Simulation summary

At the LDA level, tetragonal SnO (sheared by +3.6% between the [001] and [110] axes) (remark: doubtful: the gap is so narrow that the bands may be crossed or inverted) shows a calculated band gap of 0.05 eV. Measurements on unstrained SnO (P4/nmm) find a band gap of 0.7 eV (indirect, optical absorption).
At the PET-OMat-S+D3(BJ) (machine-learned potential) level, monoclinic Ba5MgTe5S in Cm shows a GH of 17.15 GPa, a Hill-averaged Young's modulus of 43.58 GPa, a Poisson's ratio (Voigt–Reuss–Hill average) of 0.271, a speed of sound (longitudinal, polycrystalline) of 3.316 km/s, a S-wave velocity of the polycrystalline material of 1.859 km/s and a θD from the mean sound velocity of 182.4 K.
According to LDA, tetragonal BaAg2SbSi in I4mm has an atomic volume of 22.8 Å³/atom.
At the r²SCAN level, HfNbCGe in P-3m1 shows an atomic volume of 15.0 Å³/atom.
At the PBEsol level, orthorhombic LaPdSi2 in Cmcm (+0.75% equibiaxial strain in (001)) shows an atomic volume of 19.3 Å³/atom.
According to PBEsol, monoclinic Zn4Sn3SiP8 in C2 (-1.2% equibiaxial strain in (001)) has an atomic volume of 21.0 Å³/atom.
According to PBEsol, IrPtGe2Si2 in R-3m (+1.2% biaxial strain in the (0001) plane) has an atomic volume of 16.7 Å³/atom.
According to PBEsol, rhombohedral Ba4Pd4Li3CuZn4 in R3m (remark: without LO-TO splitting) has a highest optical phonon frequency at Γ of 365 cm⁻¹.
At the HSE12 level, U2SbN2 in P-3m1 shows a magnetic moment per atom of 0.64 μ_B/atom.
At the SevenNet-0 (machine-learned potential) level, FePtPd3Cu3 in Pmm2 (remark: without LO-TO splitting) shows a highest optical phonon frequency at Γ of 209 cm⁻¹.
At the r²SCAN level, monoclinic La5V2O12 in C2/m (ferromagnetic order) shows a directionally averaged hole effective mass (harmonic mean) of 2.890 m_0 and a maximum site-projected spin moment of 0.532 μB.
According to HSE06, hexagonal BaRu3Cu2 in P6/mmm has a calculated band gap of 0.00 eV.